r2SCAN+rVV10 run on one Nb atom on a free-standing 1H-WS2 monolayer with a top-bottom S vacancy pair at the closest possible separation, initial adsorption site, periodic layer of 79 atoms per supercell finished: highest occupied eigenvalue aligned to the electrostatic vacuum potential on the atom's side = -4.71 eV, absolute LUMO level on the vacuum scale, atom side = -4.10 eV
r2SCAN+rVV10 run on one Ru adatom on free-standing monolayer 1H-MoS2 with one Mo replaced by Nb, initial adsorption site, periodic layer of 81 atoms per supercell finished: highest occupied eigenvalue aligned to the electrostatic vacuum potential on the atom's side = -5.61 eV, absolute LUMO level on the vacuum scale, atom side = -4.56 eV
r2SCAN+rVV10 run on single W atom on bicrystalline freestanding monolayer h-BN, 21.8° tilt boundary, 5-7 ring structure with B-B bonds, adatom arriving from the upper side, at its relaxed position, 96-atom periodic layer (remark: the cell has a second, opposite boundary) finished: highest occupied eigenvalue aligned to the electrostatic vacuum potential on the atom's side = -4.23 eV, absolute LUMO level on the vacuum scale, atom side = -2.63 eV
HSE06+rVV10 on r2SCAN+rVV10 geometries run on single Pd atom on free-standing monolayer 1H-WSe2 with a V_WSe6 vacancy complex (one W and its six Se neighbours missing), initial adsorption site, periodic layer of 74 atoms per supercell (remark: the spin state depends on the k-mesh) finished: highest occupied eigenvalue aligned to the electrostatic vacuum potential on the atom's side = -5.52 eV, absolute LUMO level on the vacuum scale, atom side = -4.91 eV